Within r²SCAN, a neutral Co vacancy defect in tetragonal Fe<sub>3</sub>Co<sub>4</sub>Pt in I4/mmm (supercell of 32 atoms) is found to have a density of states within about 0.4 eV of the Fermi energy of 0.572 states/eV per atom, an electron spin polarization in an energy window around E<sub>F</sub> of -57.32 %, a total spin moment m<sub>s</sub> of the cell of 64 Bohr magnetons and a largest atomic spin magnetic moment of 3.220 Bohr magnetons. monoclinic TiVNi<sub>2</sub>SiGe<sub>3</sub> in C2/m was studied in N12, where its density of states within about 0.4 eV of the Fermi energy equals 0.647 states/eV per atom. A neutral Co vacancy defect in hexagonal cobalt carbodiimide in P6<sub>3</sub>/mmc (supercell of 32 atoms) was studied in BEEF-vdW, where its density of states within about 0.4 eV of the Fermi energy equals 0.315 states/eV per atom. tetragonal Mg<sub>5</sub>RhAg in P4/mmm was studied in optB88-vdW, where its density of states within about 0.4 eV of the Fermi energy equals 0.409 states/eV per atom. A neutral Se vacancy defect (3-fold site) in tetragonal Ti<sub>4</sub>MnSe<sub>8</sub> in I-4m2 (supercell of 26 atoms) was studied in r²SCAN, where its density of states within about 0.4 eV of the Fermi energy equals 0.357 states/eV per atom, its electron spin polarization in an energy window around E<sub>F</sub> equals 76.46 %, its total spin moment m<sub>s</sub> of the cell equals 16 Bohr magnetons and its largest atomic spin magnetic moment equals 4.325 Bohr magnetons. Within rMS-RPBEl, Sb replacing Si in hexagonal yttrium disilicide (substitution level 1/24) is found to have a density of states within about 0.4 eV of the Fermi energy of 0.505 states/eV per atom. tetragonal MgV<sub>2</sub>Ga<sub>4</sub> in I4/mmm was studied in HSE, where its density of states within about 0.4 eV of the Fermi energy equals 0.340 states/eV per atom. Neutral interstitial Sb in tetragonal Ti<sub>5</sub>In<sub>2</sub>Sb in I4/mmm (supercell of 32 atoms) was studied in GAM, where its density of states within about 0.4 eV of the Fermi energy equals 0.932 states/eV per atom.